PtPdGeSi [Pmn21], 2 + 2 superlattice / DFT (PBEsol) / average distance from Pd to its 10 nearest neighbors: 2.687 angstrom